{"formula": "La5AgTe4", "sg": "C2/m, #12", "xc": "r2SCAN", "shear modulus [GPa]": 24, "Young's modulus [GPa]": 63}